formula  space group  case  method  calculated lowest direct bandgap [eV]
Ge$_3$SO$_6$  #11  -  HSE06@PBE  4.433
gaspéite (NiCO$_3$)  -  +3% [11$\bar{2}$0]/[1$\bar{1}$00] shear strain  PBEsol  1.424